First-principles data

- Si2Zr (Cmcm, orthorhombic), vacancy-mediated migration of hafnium, on Zr's site, paired with a Zr vacancy, axes c < a < b: RPBE on r2SCAN geometries (remark: the same calculation in r2SCAN missed its lab check) activation energy of diffusion at a fixed vacancy concentration 5.01 eV
- the reaction Al(CH3CH(CH2)CH3)3* → Al(CH3CH(CH2)CH3)2* + CH3CH(CH2)CH3* on Al-terminated θ-CuAl2(001) precovered with 1.6 acac per nm², 1.83 nm² cell, acac: acetylacetonate: r2SCAN+rVV10//rev-vdW-DF2 (remark: the same calculation in rev-vdW-DF2 missed its lab check on clean surfaces' barriers; any barrier to entering the layer is left out; only an estimate, as no saddle converged) TS energy vs. gas-phase reactant -0.70 eV
- Si (Fd-3m, cubic), (111) cleavage through a layer of substitutional P on Si sites, P coverage 3.9 atoms nm⁻² or 1 per 2 primitive 1×1 cells, no net cell charge, cleavage through a 2.36 Å interlayer gap: r2SCAN (remark: on a k-mesh that may miss the band edges) calculated energy gap E_g with the separation across the cleavage plane rigidly increased by 2.2 Å 0.25 eV
- scission of surface-bound CCHCC into surface-bound CHC and C2 on Ir(100): r2SCAN+rVV10//rev-vdW-DF2 (remark: the same calculation in rev-vdW-DF2 missed its lab check) activation barrier relative to the adsorbed reactant 1.50 eV
- gaseous ZrMe, name: methylzirconium: binary-encounter-Bethe (BEB) theory on G0W0 levels//ωB97X-D3(BJ) (remark: not checked against measurements; a ground state's spin is unsure) Maxwellian EII rate coefficient at kT_e = 2 eV 3.1e-15 m³/s, Maxwellian EII rate coefficient at kT_e = 3 eV 1.2e-14 m³/s, Maxwellian EII rate coefficient at kT_e = 5 eV 4.1e-14 m³/s, Maxwellian EII rate coefficient at kT_e = 10 eV 1.3e-13 m³/s
- otherwise clean GaAs(110) surface, reaction C(CH3)3* → H* + CH2C(CH3)2(g) (β-hydride elimination; the group's β H atom goes to the Ga atom that bore the alkyl) at two bonded surface atoms (Ga-C(CH3)3 and bare As), periodic surface cell, 1.35 nm²: r2SCAN+rVV10 (remark: the saddle covers only a later part of the step; the surface rearranged as it relaxed) zero-point correction to the activation barrier -0.21 eV
- GaN(10-10), with one OH on each top Ga and one H on each top N, recoil ejection of Ga(OH) from the surface, kick along the outward normal to the group Ga(OH) as a whole, which has 3 Ga-N bonds to the surface and whose Ga lies 2.15 Å below the highest atom, 0.99 nm² cell at 0 K, one trajectory after a recoil of 12.06 eV: r2SCAN molecular dynamics Δz(Ga(OH), t = 139.3 fs) 3.51 Å
- B-Nb2O5 (C2/c), Cu on Nb's site: HSE06 (remark: a charge may not be stable; a further charge may be stable; this method missed its lab check) lowest stable charge state -4 e
- intermediate in the aqueous cleavage of the B-O bond of B(OH)2-OSi(OH)3 (a cluster model of borosilicate glass) by HF2⁻, 4 further explicit waters, etchant at 1 mol/L, associative path; at this point: adduct: B3LYP-D4/C-PCM B-O bond distance (bond to the leaving group) 1.460 Å, length of the new B-F bond 1.452 Å, angle between the newly bound group and the leaving group at the reaction center 109 °
- ordered Mg0.5Zn0.5O (Pmc21, orthorhombic), gold replacing magnesium, alloy with ordered site occupancies: r2SCAN with HSE06 band edges (remark: not converged with the cell's size; spin-orbit coupling matters here, and is left out; less sure for a partly filled d or f shell; the host's gap may be too narrow; this method missed its lab check) E(+/2+) - E_VBM 0.82 eV, E_CBM - E(+/2+) 3.04 eV
- anatase O2Ti (I41/amd, tetragonal), nitrogen replacing oxygen adjacent to nitrogen replacing oxygen, charge +2, Ci but nearly C2h symmetry, local vibrational mode: the only one, mainly a stretch of N-N: r2SCAN mode kinetic energy fraction on one of the two defect N atoms 0.50, fraction of the mode's kinetic energy on the other of the two defect N atoms 0.50, tilt of the oscillation direction away from the c-axis for the other N atom of the defect complex 44 °
- Ti(CH2)(CH3) on the Si/Ti-terminated C54 TiSi2(131) surface (a < b < c setting): rev-vdW-DF2 shortest Ti–Si bond length between adsorbate and surface 2.54 Å, shortest Ti_ads–Ti_surf distance 2.90 Å, shortest C–Ti bond length between adsorbate and surface 2.11 Å, longest titanium-carbon bond length in the adsorbate 2.21 Å, longest carbon-hydrogen bond length in the adsorbate 1.12 Å
- In-Ga-O in the amorphous phase (In:Ga at. ratio 1:1), O atom (bonded to 2 In and 1 Ga; 2.76 Å from the defect) at interstitial H (charge -1; as H on metal; nearest metals Ga at 1.5 Å, Ga at 1.7 Å, Ga at 2.9 Å, In at 3.0 Å and In at 3.3 Å): HSE06 on r2SCAN geometries (remark: such values missed their lab check; a learned potential made the glass; usually not the lowest form at this charge) NQCC C_Q for ¹⁷O 6.48 MHz
- the reactant complex of the gas-phase ligand exchange TaH3Cp2 + AlCl3 → TaH2Cp2Cl + AlHCl2, singlet: PW6B95-D3(BJ)//ωB97X-D3(BJ) (remark: not checked against measurements) ΔH(298 K) relative to separated reactants -139.8 kJ mol⁻¹
- reaction MoCp2Cl2* → Mo(cyclo[CCHCHCHCH])CpCl2* + H* on Mo(110) precovered with 3.4 C2H5 per nm², cell cross-section 1.75 nm^2: optB88-vdW//rev-vdW-DF2 (remark: the same calculation in rev-vdW-DF2 missed its lab check on clean surfaces' barriers; further bonds break past the saddle) ΔE_TS relative to the clean surface (gas-phase reference for both) -0.07 eV
- 4H-CSi, fluorine replacing carbon adjacent to a silicon-on-carbon antisite defect, 4H polytype, charge +1, on the C site with 4 Si at 1.89 Å, atom: C with 4 Si at 1.86 to 1.92 Å, 3.2 Å from the defect: HSE06 ΔSCF on r2SCAN geometries (remark: such values missed their lab check) C 1s binding energy shift with respect to the corresponding site in the pristine bulk 0.87 eV, C 1s binding energy minus its site-averaged value in the defect-free lattice 0.85 eV